- Sr2TiIrO6 (space group Fm-3m): r2SCAN magnetization M 0.10 μB/atom
- SrCu6As2 (space group P4/mmm): r2SCAN stiffness matrix element C11 164 GPa, stiffness matrix element C12 11.4 GPa, stiffness matrix element C13 62.8 GPa, stiffness matrix element C33 112 GPa, stiffness matrix element C44 33.5 GPa, stiffness matrix element C66 8.9 GPa
- calcium metavanadate (space group C2/c): r2SCAN V_zz(Ca) -0.94 ×10²¹ V/m², η_Q(Ca) 0.30, modulus of the calcium nuclear quadrupole coupling e²Qq/h 0.927 MHz, highest zero-field quadrupole resonance frequency of the Ca nuclei 0.197 MHz, V_zz(V) -3.21 ×10²¹ V/m², η_Q(V) 0.53
- Cr4InGeN2 (space group P-6m2): r2SCAN interband imaginary permittivity ε″ at 0.5 eV 22, interband imaginary permittivity ε″ at 0.75 eV 49, interband imaginary permittivity ε″ at 1 eV 37, interband imaginary permittivity ε″ at 1.25 eV 24, interband imaginary permittivity ε″ at 1.5 eV 23, interband imaginary permittivity ε″ at 2 eV 20